DFT results

the reaction Si3H8* → SiH3SiHSiH3* + H* on Ni/Si-terminated NiSi(111) with 1.9 dmap (1-dimethylamino-2-propoxide) per nm² preadsorbed (1.54 nm² cell, dmap: 1-dimethylamino-2-propoxide) was studied in RPBE//rev-vdW-DF2 (remark: an adsorbed state may be short-lived; it may split as it lands; the layer has a lower arrangement that the search missed; the reactant is unbound in this method, so this means little), where its activation barrier relative to the adsorbed reactant equals 0.68 eV.
Within optB88-vdW//rev-vdW-DF2, the reaction MoO2(acac)2* → MoO2(acac)* + acac* on Mo(321) precovered with 7.8 O per nm² (1.67 nm² cell, acac: acetylacetonate) (remark: the same calculation in rev-vdW-DF2 missed its lab check on clean surfaces' barriers; DFT didn't follow the whole path) is found to have an activation barrier relative to the adsorbed reactant of 1.04 eV and a transition-state energy relative to the gas-phase reactant of -2.81 eV.
SiH2I2* dissociation to SiH2I* + I* on the CoSi2(110) surface exposing both Co and Si was studied in r2SCAN+rVV10//rev-vdW-DF2 (remark: the same calculation in rev-vdW-DF2 missed its lab check; it probably has a faster way to split), where its activation barrier relative to the adsorbed reactant equals 0.33 eV and its transition-state energy relative to the gas-phase reactant equals -0.73 eV.
the reaction SiH3CH3* → CH3* + SiH3* on Si-terminated tetragonal MoSi2(112) precovered with 6.5 CH3 per nm² (1.24 nm² of surface per periodic cell) was studied in optB88-vdW//rev-vdW-DF2 (remark: the same calculation in rev-vdW-DF2 missed its lab check on clean surfaces' barriers; the surface itself rearranges; the layer rearranges into a lower form than its reference; the layer has a lower arrangement that the search missed; the barrier may be far too high, as the path may not begin at the reactant's lowest pose; counts from the reactant's rearranged layer; the top may be too high, as its layer is in a higher form than the reactant's; may include a further rebuilding of the surface), where its activation barrier relative to the adsorbed reactant equals 3.10 eV.